{"formula": "MnTi2S6", "sg": "C2/m", "xc": "r2SCAN+rVV10", "electron mass (along b) [m_e]": 0.51, "electron mass (at 29° from [101]) [m_e]": 0.71, "electron mass (at 12° from [10−1]) [m_e]": 2.1}
{"formula": "Na2Sc2TiS6", "sg": "C2/m", "xc": "DFT-r2SCAN", "field gradient Vzz (Na) [×10²¹ V/m²]": -0.38, "field gradient's asymmetry (Na)": 0.07, "quadrupole coupling size (Na) [MHz]": 0.948, "highest NQR line (Na) [MHz]": 0.474, "field gradient Vzz (Sc) [×10²¹ V/m²]": 0.42, "field gradient's asymmetry (Sc)": 0.18}
{"formula": "Ba3Pd4Al4", "sg": "Cmcm", "xc": "DFT-r2SCAN", "formation energy [eV/atom]": -0.7}
{"formula": "Ag2PdF4", "sg": "P21/c", "xc": "DFT-r2SCAN", "nearest neighbours (Pd–F) [Å]": 1.97, "nearest neighbours (Ag–F) [Å]": 2.44}
{"formula": "Li4Ca3Mn2N6", "sg": "C2/m", "xc": "DFT-r2SCAN", "volume [Å³/atom]": 11}
{"formula": "BaCaAu2P2", "sg": "P-3m1", "xc": "DFT-r2SCAN", "absorption of a small sphere in water (400 to 700 nm) [μm²/μm³]": 11, "absorption of a small sphere in water (700 to 1350 nm) [μm²/μm³]": 3.3}
{"formula": "SrLa2Ag2", "sg": "P4/mbm", "xc": "DFT-r2SCAN", "interband ε2 (3 eV)": 6.4, "interband ε2 (5 eV)": 4.3}
{"formula": "Mg8In2Ga", "sg": "C2/m", "xc": "DFT-r2SCAN", "colour CIELAB (L*)": 94, "colour CIELAB (a*)": 0.00, "colour CIELAB (b*)": 0.00, "colour CIELAB (C*)": 0.00}
{"formula": "α-Sb5O7I", "xc": "r2SCAN+rVV10", "hole mass (along b) [m_e]": 0.61, "hole mass (at 2° from a) [m_e]": 4.9, "hole mass (at 2° from the normal to the ab plane) [m_e]": 22}
{"formula": "Ba2Pt7Al12", "sg": "P-6", "xc": "DFT-r2SCAN", "permittivity at 633 nm (ε1)": -2.5, "permittivity at 633 nm (ε2)": 17}
{"formula": "Cd2PaPuO8", "sg": "Cmmm", "xc": "DFT-r2SCAN", "mean Bader basin volume (Cd) [Å³]": 14.3, "mean Bader basin volume (Pa) [Å³]": 16.6, "mean Bader basin volume (Pu) [Å³]": 13.3, "mean Bader basin volume (O) [Å³]": 14.2}
{"formula": "Hg2CdMnO6", "sg": "P-1", "xc": "r2SCAN+U", "net magnetic moment [μB/atom]": 0.0}
{"formula": "LiTlNpBr5", "sg": "C2/c", "xc": "r2SCAN+U", "sizes of spin moments (with spin-orbit coupling, Np) [μB]": 3.65, "net spin moment (with spin-orbit coupling) [μB per formula unit]": 3.88}
{"formula": "ZrVS4", "sg": "C2/m", "xc": "r2SCAN+rVV10", "electrons per atom (filled shells, Zr 4d)": 2.7, "electrons per atom (filled shells, V 3d)": 3.6, "band centre from the Fermi level (filled shells, V 3d) [eV]": -2.52, "electrons per atom (filled shells, S 3p)": 4.5, "band centre from the Fermi level (filled shells, S 3p) [eV]": -2.81}
{"formula": "Ti4MnRu3", "sg": "P4/mmm", "xc": "DFT-r2SCAN", "magnetisation [T]": 0.11, "spin polarisation at Fermi level [%]": -24}
{"formula": "Ca3ZrTa3N8", "sg": "R-3m", "xc": "DFT-r2SCAN", "field gradient Vzz (Ca) [×10²¹ V/m²]": -2.97, "field gradient's asymmetry (Ca)": 0.27, "quadrupole coupling size (Ca) [MHz]": 2.93, "highest NQR line (Ca) [MHz]": 0.623, "field gradient Vzz (Zr) [×10²¹ V/m²]": 3.39, "field gradient's asymmetry (Zr)": 0.00}